1. Ir5Ge7 [#107], point defect Ir_{Ge}× (5-fold site), 36-atom cell, Ge-rich: rev-vdW-DF2 (remark: doubtful: it includes the strain energy of another functional's geometry) formation energy E_f 3.5 eV
2. HfSiO4 [I41/amd], Ir substituting for Si, 1 in 8: r2SCAN+D3(BJ) net spin magnetization integrated over the cell 1 Bohr magnetons, largest local spin magnetic moment μ_spin 0.459 Bohr magnetons